Calculated properties

With r²SCAN, we obtain for Tl in P63/mmc, hexagonal a width of hyperbolic range of 0.00 eV and a mean interband ε2 from 800 to 2500 nm of 33.
With r²SCAN, we obtain for Cu7Au3Al4 in C2/m a width of hyperbolic range of 0.00 eV and a mean interband ε2 from 800 to 2500 nm of 26.